First-principles data

Task: estimate the RPBE//rev-vdW-DF2 result for the reaction HCOOH* → HCO* + OH* on Ru(10-15) precovered with 1.2 dmbd per nm² (1.69 nm² cell, dmbd: 2,3-dimethylbutadiene) (remark: the clean surface's cell may differ in width).
Answer: ΔE_a,app (covered − clean), with gas-phase reference states 0.01 eV

Task: estimate the HSE result for Tc on the Si site (TcSi) in 4H-SiC (4H polytype, charge 0, spin 1/2, on the quasi-cubic site of Si, about C1 symmetry, nucleus: Si with 4 C at 1.88 to 1.89 Å, 3.09 Å from the atom with the most spin, mean of 2 alike).
Answer: Voronoi spin population of the atom 0.016 electrons, l = 0 projected spin population in the atom's PAW sphere 0.004 electrons, spin-up minus spin-down p occupation in the atom's PAW sphere 0.009 electrons and d-projected spin magnetization within the atom's PAW sphere 0.001 electrons

Task: estimate the ωB97M-V//ωB97X-D3(BJ) result for the gas-phase dissociative electron attachment e⁻ + CrO2(OH)(OiPr) → CrO2(OiPr) + OH⁻ (remark: not checked against measurements; the double hybrid and the other functionals disagree).
Answer: E_th (thermochemical, 0 K) 1.52 eV

Q: What does r2SCAN+rVV10 give for the ligand transfer Cl* + Al(CH3)3 → CH3* + AlCl(CH3)2, which hands CH3 to a top Cu atom (originally bonded to 3 Cl) on (110) facet of CuCl (cell area 1.60 nm²) (remark: this method missed its lab check on barriers; no saddle was found; the product has a lower form; the whole slab distorted, so it may not be the real surface)?
A: The activation energy from the adsorbed state is 1.42 eV.

Task: estimate the HSE06-D3(BJ)//r2SCAN+rVV10 result for the etch step (*O)3Si(OH) + HF(g) + H2O(g) → (*O)3SiF + H2O(g) + H2O(g) (HF replacing OH, with H2O as the proton's relay) on amorphous SiO2 with a free OH density of 1.4 nm⁻² (at the Si atom initially coordinated to four O atoms at 1.62, 1.63, 1.65 and 1.66 Å, breaking the 1.62 Å bond, 1.45 nm² supercell) (remark: r2SCAN+rVV10 missed its lab check on barriers; one patch of a glass that a learned potential made; one site of one small amorphous model; the surface is metastable, as it has a lower form).
Answer: activation energy from the adsorbed state 0.76 eV, transition-state energy minus the sum of the isolated reactant energies -0.47 eV, E(TS) − E(adsorbed products) 0.59 eV and overall energy barrier (largest increase from any state to a subsequent one, including desorption) 0.87 eV

Task: estimate the r2SCAN on HSE06 geometries result for a Ca–Fe defect pair (CaGa–FeGa) in GaN (charge +1, spin 5/2, about Cs symmetry, nucleus: Fe with 4 N at 1.83 to 1.94 Å, part of the defect and with the most spin) (remark: the ground state is unsure).
Answer: Voronoi spin population of the atom 3.403 electrons

Q: What does GGA-PBEsol give for a (110)-oriented SrTiO3/SrHfO3 perovskite superlattice (period of 3 + 1 cation layers, stress-free P21 structure, a ≤ b in pseudocubic notation) (remark: not checked against measurements; the cell is polar, so this may be a frozen ferroelectric's response; omits the quantum motion that keeps real SrTiO3 non-polar)?
A: The ionic polarization calculated from formal charges is 15.9 μC/cm².

Q: What does rev-vdW-DF2 give for the band of the rock of CH3 bonded to Si (mixed with the rock of CH3 bonded to Mo and Si; the lower in wavenumber of 2 such; one mode per cell) at the reacting site after the step SiMe3(NMe2) → SiMe3* + NMe2* on clean Mo(110) (simulation cell of 1.1 nm²) (remark: not checked against measurements; the product may have lower forms)?
A: The IR intensity per cell with the field normal to the surface is 0.5 km/mol.

Task: estimate the ωB97M(2) with measured sublimation enthalpies and rev-vdW-DF2's formation energy of the solid result for the reaction 5 TiCpCl3(g) + 63/2 SiH2I2(g) → Ti5Si3(s) + 5 CpH(g) + 21 SiHI3(g) + 15/2 SiCl2(g) + 37/2 H2(g) (remark: the same calculation in ωB97M-V missed its lab check).
Answer: Δ_rH(298 K) 15.38 eV

Task: estimate the HSE result for polar orthorhombic (Pca21) Hf0.5Zr0.5O2 with Mg on 6.25% of the cation sites and Nb on 12.5% of the cation sites (stress-free, one quasi-random Hf13Zr13Nb4Mg2O64 cell) (remark: not checked against measurements).
Answer: ⟨ε_∞⟩ 4.63

Q: What does PBEsol ΔSCF on r2SCAN+rVV10 geometries give for a C atom (in a molecule with no bond to the surface; bonded to H, 2 C and Ru; one of 4 alike) of intact adsorbed tricarbonyl(1,3-cyclohexadiene)ruthenium on hydroxylated α-Al2O3(0001) termination with 15.3 μ-OH/nm² (adsorbate coverage of 0.73 per nm²) (remark: its lab check passed, but had no case like this)?
A: The BE(C 1s) relative to E_vac of the surface prior to adsorption (single-line experimental calibration) is 289.39 eV.

Task: estimate the rev-vdW-DF2 result for SiH4 adsorbed on Si-terminated MnP-type RhSi(011) (axes b < a < c) precovered with 12.6 Si per nm² (1.58 nm² cell) (remark: this method missed its lab check on clean surfaces; the search may have missed a lower arrangement of the layer; it binds differently on the clean surface).
Answer: weakening of adsorption relative to the clean surface (positive if weaker) 0.15 eV

Task: estimate the HSE06 ΔSCF on r2SCAN+rVV10 geometries result for a C atom (in C8H21N3Ta; bonded to 3 H and C; one of 5 alike) of the adsorbed product of the step N-Ta(NtBu)(NEt2)2* + NH3 → N-Ta(NtBu)(NH2)(NEt2)* + HNEt2 (earlier: Ta(NtBu)(NEt2)3 binds at N-H and loses NEt2 as HNEt2) on (0001)-oriented β-Si3N4 with surface concentrations of 6.0 × 10¹⁴ NH2/cm² and 6.0 × 10¹⁴ NH/cm² (adsorbate coverage of 0.67 per nm²) (remark: not checked against measurements; the product may have lower forms).
Answer: core-level C 1s binding-energy shift (relative to C bonded to 3 H and C in gaseous Ta(NtBu)(NEt2)3, C-C 1.53 Å) -0.67 eV

Task: estimate the r2SCAN+rVV10 result for one Kr atom in amorphous H12Si108 (a-Si:H, 10 at.% H) (at one cell's bottleneck, in a ring of 11 Si atoms, centred 0.69 Å from the nearest atom of the undisturbed glass, closest contact Kr to H 2.38 Å) (remark: a learned potential made the glass).
Answer: site-to-site jump distance across the barrier 6.3 Å, max net atomic shift over the hop (glass atoms only) 2.2 Å, barrier height of that single hop above the higher of its two minima, at coarser numerical settings 1.21 eV and E_m of that single hop from its lower-energy site (coarser settings) 2.81 eV

Task: estimate the HSE result for Mg on Zr's site in monoclinic ZrO2 in P21/c (net spin 1 μB at charge -1 and 0 μB at charge -2) (remark: one charge is never the lowest (negative U)).
Answer: configuration-coordinate difference ΔQ between the q = -1 and q = -2 equilibrium geometries 2.51 amu^½ Å and maximum atomic displacement between charge states -1 and -2 0.17 Å

Task: estimate the r2SCAN+rVV10//rev-vdW-DF2 result for scission of surface-bound Ru(C2H4)F4 into surface-bound RuF4 and C2H4 on the Al/Ru termination of RuAl(110) (remark: the same calculation in rev-vdW-DF2 missed its lab check; the energy of spin polarization is rev-vdW-DF2's; only an estimate, as no saddle converged; the slab's lower magnetic state isn't used).
Answer: activation energy from the adsorbed reactant 0.74 eV